Simulation summary

tetragonal tungstic oxide (P-421m); r2SCAN + SOC; spin-orbit-induced spin splitting in the valence band 0.00 meV; conduction-band spin splitting Δc 0.00 meV
orthorhombic Sn2TlCsF6 (Amm2); r2SCAN + SOC; spin-orbit-induced spin splitting in the valence band 5 meV; linear-in-k valence-band spin-splitting parameter 0.15 eV Å; conduction-band spin splitting Δc 65 meV; SOC-induced spin-splitting parameter α (conduction band) 0.66 eV Å
monoclinic C19H13Br2N3O2 (C2/c); r2SCAN + SOC; spin-orbit-induced spin splitting in the valence band 0.00 meV; linear-in-k valence-band spin-splitting parameter 0.00 eV Å; conduction-band spin splitting Δc 0.00 meV; SOC-induced spin-splitting parameter α (conduction band) 0.00 eV Å
rhombohedral SnCdK2Br6 (R3); r2SCAN + SOC; spin-orbit-induced spin splitting in the valence band 0.00 meV; conduction-band spin splitting Δc 0.00 meV
KH2PO4 (P21); r2SCAN + SOC; spin-orbit-induced spin splitting in the valence band 0.00 meV; conduction-band spin splitting Δc 0.00 meV
RuC4O4I2 (C2/c); r2SCAN + SOC; spin-orbit-induced spin splitting in the valence band 0.00 meV; linear-in-k valence-band spin-splitting parameter 0.00 eV Å; conduction-band spin splitting Δc 0.00 meV; SOC-induced spin-splitting parameter α (conduction band) 0.00 eV Å
orthorhombic CdMg3RbSb3 (Pmm2); r2SCAN + SOC; spin-orbit-induced spin splitting in the valence band 15 meV; conduction-band spin splitting Δc 0.00 meV; SOC-induced spin-splitting parameter α (conduction band) 0.29 eV Å
Ba5(PO4)3Cl (P63/m); r2SCAN + SOC; spin-orbit-induced spin splitting in the valence band 0.00 meV; linear-in-k valence-band spin-splitting parameter 0.00 eV Å; conduction-band spin splitting Δc 0.00 meV; SOC-induced spin-splitting parameter α (conduction band) 0.00 eV Å